* BiAu₃O₆ (R3m): r²SCAN magnetic moment per atom 0.00 μB/atom
* KSi₈As₃ (C2/m): r²SCAN magnetic moment per atom 0.00 μB/atom
* YScSiS (Cmcm): GGA-PBEsol magnetic moment per atom 0.00 μB/atom
* Mg₂₂Ti₆O₂₇ (P1̄): r²SCAN magnetic moment per atom 0.00 μB/atom
* Zr₂CN (Fd3̄m): r²SCAN magnetic moment per atom 0.00 μB/atom
* Ga₄AlN₅ (I4̄): r2SCAN+rVV10 magnetic moment per atom 0.00 μB/atom
* Be₄GeSi₂BC₃N (R3m): r²SCAN magnetic moment per atom 0.00 μB/atom
* InGa₁₄Sb₃As₁₂ (I4̄): r2SCAN+rVV10 magnetic moment per atom 0.00 μB/atom